LAK with a full core hole on r2SCAN geometries gives an O atom (neighbours Ga at 1.93 Å (which has 4 O), Zn at 1.95 Å (4 O), Zn at 2.00 Å (4 O), Zn at 2.11 Å (5 O); 1.43 Å from the defect) at an O vacancy (charge +2; the missing O was bonded to 1 Ga and 3 Zn; nearest metals Ga at 1.8 Å, Zn at 2.2 Å, Zn at 2.3 Å, Zn at 2.3 Å and Zn at 3.1 Å) in amorphous Ga-Zn oxide (Ga:Zn = 1:2) (1 eV broadening, energy scale calibrated to ZnO's measured peak) (remark: not checked against measurements; a learned potential made the glass) an O K-edge XAS peak cross-section (1st of 4 peaks) of 1.04 Mb, a σ_peak (O K-edge, 2nd of 4 peaks) of 1.03 Mb, an O K-edge XAS peak height (absolute cross section, 3rd of 4 peaks) of 0.87 Mb and an O K-edge XAS intensity at the top of peak 4 of 4 (as a cross section) of 0.45 Mb.